DFT results

Formula & Case & Functional & Remark & Result \\
\hline
interstitial H near the β-Ga2O3(-201)/a-SiO2 interface & host a-SiO2, depth from interface 2: 1.6 Å, bonded neighbors: 1 O at q = +1, 1 Ga at q = -1 & DFT (r2SCAN) & one site in one model; one charge is only metastable; its depth differs with its charge; the same calculation in HSE06 missed its lab check & transition level above valence band of β-Ga2O3 (+1/-1) 3.16 eV \\
O vacancy near the amorphous Al2O3/β-Ga2O3(-201) interface & β-Ga2O3, d = 3.3 Å from interface 1 & DFT (r2SCAN) & one site in one model; a metastable level in HSE06; the same calculation in HSE06 missed its lab check & transition level above valence band of β-Ga2O3 (+2/+1) 2.27 eV; transition level above valence band of β-Ga2O3 (+1/0) 1.99 eV \\